First-principles data

compound; space group; case; functional; result
ordered Ge0.6Sn0.4Se0.2Te0.8; Imm2; -; HSE06; calculated band gap 0.3 eV
K3TaSeTe3; Cm; Cm order with 44% unlike pairs; HSE06; "theoretical density 4.061 g/cc; average nearest-neighbour interatomic distance 2.879 Å; unit cell dimension a 12.94 Å; lattice parameter b 11.09 Å; lattice parameter c 8.664 Å; angle between the a and c axes of the conventional cell 91.15 deg"
MnFe3Si4; R3; -; r2SCAN; "average DOS within approximately ±0.2 eV of the Fermi level 0.562 states/eV per atom; spin polarization ratio near the Fermi energy -78.27 %; maximum local spin moment 2.009 Bohr magnetons"
Mn3Rh; P-4m2; -; PBEsol; E_form 0.0 eV per atom
Ga3AlPAs3; P3m1; +1% biaxial strain in the (10-10) plane; GFN1-xTB (tight binding); cell volume per atom 23 Å³ per atom
C3H4I2O2; P2_1/c; at 1 GPa; DD-RSH-CAM; calculated band gap 5.3 eV
LaLiCu2Ni2; P-3m1; -; PET-OMat-S (machine-learned potential); "Voigt–Reuss–Hill shear modulus 20.48 GPa; Young's modulus E in the Hill approximation 56.43 GPa; single-crystal elastic constant C11 110.3 GPa; single-crystal elastic constant C12 71.30 GPa; single-crystal elastic constant C13 47.43 GPa; single-crystal elastic constant C33 137.4 GPa"
Y3Lu3Al2N; Fmm2; -; r2SCAN; lowest q = 0 optical phonon frequency ν_opt (minus sign if imaginary) 30.12 1/cm